Calculated properties

* boundary diffusion of P in hcp Ru along the (11-21)[1-100] symmetric tilt boundary: r2SCAN meta-GGA (remark: this method missed its lab check) migration energy of the substitutional phosphorus–ruthenium vacancy complex along [1-100] 1.50 eV, migration energy of the substitutional phosphorus–ruthenium vacancy complex along [11-2-6] 1.58 eV, migration energy of the P interstitial or interstitialcy along [1-100] 1.01 eV, migration energy of the P interstitial or interstitialcy along [11-2-6] 1.11 eV
* [Hf(OH)2(H2O)6]²⁺ + C2H6O2 ⇌ [Hf(C2H5O2)(OH)(H2O)6]²⁺ + H2O in water, ligand, in any protonation state: ethylene glycol: ωB97M-V/SMD//B3LYP-D4 with 12 explicit outer waters plus a DLPNO-CCSD(T) correction found without them (remark: not checked against measurements, and ωB97M-V/SMD's mean absolute error on binding constants is 2.5 log units) base-10 logarithm of the equilibrium constant at 25 °C 1.0
* amorphous InGaO_x (In/Ga = 1/2), O atom (neighbours Ga at 1.82 Å (which has 4 O), Ga at 1.96 Å (3 O), In at 2.10 Å (5 O); 2.35 Å from the defect) at an O vacancy (charge 0; the missing O was bonded to 1 In and 2 Ga; nearest metals Ga at 1.5 Å, In at 1.9 Å, Ga at 2.4 Å, In at 3.2 Å and Ga at 3.6 Å): LAK with a full core hole on r2SCAN geometries (remark: such values missed their lab check; a learned potential made the glass) change in oxygen K-edge X-ray absorption onset energy from that of the same atom without the defect -0.71 eV, O K-edge absorption centroid shift relative to the same atom without the defect -0.07 eV
* fourth transition state in the aqueous cleavage of the Hf-O bond of Hf(OH)3-OZr(OH)3 (a cluster model of doped or mixed HfO2) by H2O2 (keeping its O-O bond), 3 further explicit waters, etchant at 1 mol/L, a path on which the metal first binds the new group; at this point: Hf-O breaks and H transfer: B3LYP-D4/C-PCM distance between the central Hf and the leaving O 2.920 Å, abs(ν_imag) 93 cm⁻¹
* hexagonal lanthanum oxide, Hf-H pair (Hf_{La}–H_{i}), charge +2, on the O site with 4 La at 2.37 to 2.45 Å, atom: O with 1 H at 0.99 Å, 5 La at 2.53 to 2.96 Å and 2 O at 2.64 to 2.88 Å, 1.0 Å from the defect: PBEsol ΔSCF on r2SCAN geometries (remark: such values missed their lab check) O 1s XPS chemical shift vs. the equivalent site in the defect-free crystal 2.18 eV, O 1s XPS chemical shift vs. the mean of all oxygen sites in the defect-free crystal 1.92 eV
* the reaction ZrCp2* → Zr(Cp)* + (Cp)* on Al-terminated D023-ZrAl3(110): rev-vdW-DF2 (remark: this method missed its lab check; the saddle is mainly another motion than the bond's breaking) ETS − EIS, with the adsorbed reactant as initial state 0.32 eV
* monoclinic hafnium oxide, W-H pair (W_{Hf}–H_{i}), spin magnetic moments of 0 and 1 μB in charge states +3 and +2, respectively: HSE06 hybrid DFT (remark: the pair isn't bound at some charges; from an extrapolated curve; such barriers missed their lab check, and real ones can be far lower) classical electron capture barrier at charge +3 from the configuration coordinate diagram 1.27 eV
* cubic calcium fluoride, vacancy-H pair (V_{F}–H_{i}), charge 0, Td symmetry, atom: the defect's H, with 4 Ca and 6 F as neighbours: r2SCAN meta-GGA (remark: the H fills the vacancy) highest single-atom vibrational wavenumber with all other atoms frozen 951 cm⁻¹, Einstein wavenumber along the intermediate principal axis (all other atoms fixed) 947 cm⁻¹, Einstein wavenumber along the softest principal axis (all other atoms fixed) 945 cm⁻¹
* AlN(10-10) terminated by Al–NH2 and N–H groups (one per surface Al and N, respectively), reaction N-AlCl2* + NH3 + NH3 → N-AlCl(NH2)* + NH3·HCl (co-reactant's ligand exchange; following N-H* + AlCl3 → N-AlCl2* + HCl; the grafted Al is bonded to one N and two NH2 of the surface), simulation cell of area 0.93 nm²: HSE06-D3(BJ)//r2SCAN+rVV10 (remark: not checked against measurements) coadsorption energy of the two molecules before reaction (negative when bound) -0.96 eV
* SiO2 on the Si3N4 substrate, Si atom (bonded to 4 O at 1.62 to 1.64 Å; 2.8 Å from the defect's centre; 3.7 Å into the amorphous SiO2 from the other interface) at an O vacancy (charge +2; 5.1 Å into the amorphous SiO2 from the interface) in a stack: r2SCAN ΔSCF on HSE06 geometries (remark: atoms' shifts narrowly missed their lab check; one small model of the interface; the frozen core made Si's shifts 12% too large in test molecules; includes this model's interface dipole) EB − ⟨EB⟩ for Si 2p (average taken inside the amorphous Si3N4 without the defect) 2.89 eV
* diamond (carbon), Al-S pair (Al_{C}–S_{C}), charge 0, spin 1/2, about Cs symmetry, nucleus: Al with 6 C at 1.74 to 2.33 Å and 1 S at 2.01 Å, part of the defect, 2.01 Å from the atom with the most spin: DD-PBE0 on HSE06 geometries e²qQ/h of ²⁷Al 29.6 MHz, Voronoi atomic spin population ρ 0.004 electrons
* initially clean W(110) carrying 14.2 O per square nanometre, one impact of a neutral 25 eV Ar atom, perpendicular incidence, target point 0.1 Å from the highest W, line 1.59 Å from O lying 1.2 Å above the top and 1.61 Å from O lying 1.2 Å above the top, substrate at 0 K: r2SCAN molecular dynamics (remark: not checked against measurements; one trajectory, not a mean) N_broken (slab bonds, final) 0.00